Task: estimate the r2SCAN+rVV10 result for NbRb2OCl5 (space group I4mm).
Answer: mn* parallel to the (001) plane 1.2 m0

Q: What does r2SCAN give for intermetallic FeNi6Sn (space group P-6m2)?
A: The abs(m_spin) on Fe (SOC) is 3.29 μ_B, the abs(m_spin) on Ni (SOC) is 0.55 μ_B and the total ms (with SOC) is 6.14 μB per formula unit.